a mean-field microkinetic model on optB88-vdW//rev-vdW-DF2 (worse than guessing on published processes) run on thermal ALD of TiAl on Al-terminated γ-TiAl(110) from TiCpCl3, then AlH(CH3)2, doses: 10 Pa for 2 s then 100 Pa for 10 s, with 5 s purges (remark: this model missed its lab check; the model has no sink for the precursor's carbon, so any that stays limits growth; the cycles deposit an excess of the co-reactant's metal, with solid C favoured; the co-reactant alone keeps depositing its own metal) finished: net Ti growth per cycle (400 °C) = 0.0052 atoms/nm²